First-principles data

aqueous [Fe(NH3)2(H2O)4]²⁺, octahedral, quintet; B3LYP-D4/C-PCM with no outer waters; Fe-NH3 coordination bond length 2.160 Å; iron–water bond length 2.205 Å